Calculated properties

1. InHf2Ge in P4/mmm, no. 123: MS1 volume per atom 19.5 Å³ per atom
2. Pd6In in R-3: HSE06 hybrid DFT volume per atom 15.7 Å³ per atom
3. FeS6F2 in P-1, no. 2, spins alternating (010) planes: HSE06 hybrid DFT largest on-site spin moment 3.669 μB
4. HfNb2Cu in P4/mmm: DFT-LDA heat of formation 0.11 eV per atom
5. Pt6IrFe in I4/mmm, no. 139, +2% biaxial strain in the (001) plane, other dimensions held: DFT (PBEsol) mean distance to the closest neighbouring atom 2.725 Å, minimum distance from Ir to its nearest neighbors 2.704 Å, longest center-to-vertex distance in the Ir coordination polyhedron 2.784 Å
6. Ba2SBr2 in R-3m, on the lattice of Pb2SBr2: DFT-LDA GH 16.63 GPa, Young's modulus E in the Hill approximation 46.26 GPa, elastic modulus C11 91.98 GPa, elastic modulus C12 47.17 GPa, elastic modulus C13 67.69 GPa
7. KYO2 in P63/mmc, at 10 GPa: DFT (PBEsol) compression modulus 131 GPa
8. C14H9I in Pnma, no. 62, at 1.5 GPa: rVV10 (remark: doubtful: two programs disagree under rVV10) directionally averaged hole effective mass (harmonic mean) 2.203 m₀
9. karrooite (MgTi2O5) in Cmcm, -1.6% biaxial strain in the (010) plane: HSE06 hybrid DFT theoretical lowest direct bandgap 4.472 eV [lab value: unstrained MgTi2O5 (Cmcm): band gap = 3.6 eV (298 K)]
10. CuNi2Co7 in P3m1, no. 156, -3.6% uniaxial strain along [0001]: r2SCAN meta-GGA volume per atom 10.5 Å³ per atom
11. C4H8N2S2 in C2/c: HSE06+D3 theoretical lowest direct bandgap 5.215 eV
12. AlBaBr6 in Fm-3m, no. 225, at 6 GPa: HSE06 hybrid DFT theoretical band-gap energy 0.00 eV